Simulation summary

formula  space group  functional  result  lab value
TiPtSi  P6_3mc  r2SCAN meta-GGA  ρ 9.759 g/cc; ⟨d_NN⟩ 2.515 Å; a 4.120 Å; unit-cell parameter c 6.275 Å; d_min(Pt–any atom) 2.460 Å  -
Sc2CrAg  P4/mmm  DFT (PBEsol)  ρ 5.744 g/cc; ⟨d_NN⟩ 2.824 Å; a 3.200 Å; unit-cell parameter c 7.049 Å; mean bond length between the Cr site and its 8 nearest neighbours 2.778 Å  -
TiAl3  Fm-3m  r2SCAN meta-GGA  ρ 3.357 g/cc; ⟨d_NN⟩ 2.745 Å; a 6.340 Å; mean bond length between the Al site and its 8 nearest neighbours 2.745 Å  TiAl3 (tetragonal, I4/mmm): density = 3.37 g/cm³
InNi3Sn3  Cm  r2SCAN meta-GGA  ρ 8.664 g/cc; ⟨d_NN⟩ 2.588 Å; a 12.16 Å; unit-cell edge length b 4.069 Å; unit-cell parameter c 5.230 Å; angle β between the conventional lattice vectors a and c 106.6 °  -
dimanganese nitride  P-31m  r2SCAN meta-GGA  ρ 6.888 g/cc; ⟨d_NN⟩ 1.958 Å; a 4.866 Å; unit-cell parameter c 4.369 Å; mean bond length between the Mn site and its 3 nearest neighbours 1.960 Å  Mn2N (phase not stated): density = 6.51 g/cm³ (X-ray)
TaW2AlC2  P63/mmc  r2SCAN meta-GGA  ρ 13.13 g/cc; ⟨d_NN⟩ 2.252 Å; a 3.051 Å; unit-cell parameter c 18.81 Å; mean bond length between the Ta site and its 6 nearest neighbours 2.208 Å  -
CaAuZn2Ga  I4mm  r2SCAN meta-GGA  ρ 7.487 g/cc; ⟨d_NN⟩ 2.664 Å; a 4.179 Å; mean bond length between the Ca site and its 16 nearest neighbours 3.345 Å  -
antimony sulfobromide  P3m1  HSE06+D3  ρ 4.511 g/cc; ⟨d_NN⟩ 2.755 Å; a 3.934 Å; unit-cell parameter c 6.419 Å; mean bond length between the S site and its 3 nearest neighbours 2.648 Å  SbSBr (Pnma): density = 4.94 g/cm³ (298 K, X-ray)
Cr4TiC5  R-3m  r2SCAN meta-GGA  ρ 5.786 g/cc; ⟨d_NN⟩ 2.067 Å; a 2.963 Å; unit-cell parameter c 35.77 Å; mean bond length between the Cr site and its 6 nearest neighbours 2.073 Å  -
K2Na3Br5  C2/m  r2SCAN meta-GGA  ρ 2.954 g/cc; ⟨d_NN⟩ 2.963 Å; a 15.53 Å; unit-cell edge length b 4.357 Å; unit-cell parameter c 11.15 Å; angle β between the conventional lattice vectors a and c 125.4 °  -
zirconium ditelluride  P-3m1  DFT (PBEsol)  ρ 6.728 g/cc; ⟨d_NN⟩ 2.881 Å; a 3.872 Å; unit-cell parameter c 6.584 Å; mean bond length between the Zr site and its 6 nearest neighbours 2.881 Å  density = 6.38 g/cm³, a = 3.95, c = 6.63 Å (octahedral coordination)
HgCd7S6Se2  P3m1  r2SCAN meta-GGA  ρ 5.263 g/cc; ⟨d_NN⟩ 2.562 Å; a 4.209 Å; unit-cell parameter c 27.51 Å; mean bond length between the Cd site and its 4 nearest neighbours 2.579 Å  -